Simulation summary

SevenNet-l3i5 (machine-learned potential) run on monoclinic V2CuMnO7 [C2] (remark: without LO-TO splitting) finished: highest optical phonon frequency at Γ = 866 cm^-1